Simulation summary

With r²SCAN+rVV10, we obtain for the reaction H2(g) + Cl* → H* + HCl(g) (exchange with a surface group; the two bonds swap partners) at a surface Si atom on otherwise H-covered 3C-SiC(001)-2×1 (adjacent Si-H group, surface supercell of 1.52 nm²) a TS distance between the H and Si atoms that become bonded of 1.76 Å, a TS distance between the H and Cl atoms that become bonded of 1.84 Å, a R(H-H) in the transition-state geometry, bond broken of 0.84 Å, a R(Si-Cl) in the transition-state geometry, bond broken of 2.63 Å and a lower bound on the imaginary mode frequency at the first-order saddle point of 478 cm⁻¹.